Within optB88-vdW//r2SCAN+rVV10, the reaction [C6H6N]* + Ru(tmm)(CO)3 → [C6H6N]Ru(tmm)(CO)2* + CO (Ru(tmm)(CO)3 = tricarbonyl(trimethylenemethane)ruthenium) at a full inhibitor layer of aniline (bound by aniline → C6H6N* + H*; 1.7 per nm²) on bare amorphous HfO2 (1.19 nm² cell) (remark: not checked against measurements; an unconfirmed saddle; one patch of a glass that a learned potential made) is found to have a transition-state energy referenced to the reactants at infinite separation of 1.23 eV and a surface reaction barrier starting from the adsorbed state of 2.16 eV.